Calculated properties

Task: estimate the HSE06 on r2SCAN geometries result for InGaZnO4 in the R3m structure with 11.1% Re occupancy of the In positions (dopant density 1.4×10²¹ cm⁻³) (ordered uncharged dopants in a crystal with separate gallium and zinc layers, r2SCAN-optimized lattice of the undoped material, spin-orbit effects ignored) (remark: not checked against measurements).
Answer: calculated mean energy of the majority-spin Re d level in the gap relative to the VBM 1.05 eV, calculated E_d,min − E_V for the majority-spin Re d level in the gap 0.91 eV, calculated majority-spin Re d gap-level top, E − E_VBM 1.13 eV, occupation of the Re d level in the gap, majority spin 100 % and Re weight of the majority-spin Re d level in the band gap 65 %